Simulation summary

| crystal | space group | system | functional | remark | result |
|---|---|---|---|---|---|
| Nb2C | P-3m1 | interstitial F | GGA-PBEsol | - | binding energy of an extra fluorine atom to the host lattice 1.67 eV; ΔV on adding one F atom 9.8 Å3; change in total magnetization of the cell upon insertion of one F atom 0.00 μ_B |
| MnP-type PdGe | Pnma | interstitial F | r²SCAN | with the framework broken | binding energy of an extra fluorine atom to the host lattice 0.60 eV |
| Cu₇Ag | Fm-3m | Fᵢ defect | r²SCAN | - | binding energy of an extra fluorine atom to the host lattice 0.85 eV; ΔV on adding one F atom 15.3 Å3; change in total magnetization of the cell upon insertion of one F atom 0.00 μ_B |
| Sr₄Bi₆O₁₉ | I23 | Fᵢ defect | r²SCAN | with the framework broken | binding energy of an extra fluorine atom to the host lattice 1.81 eV |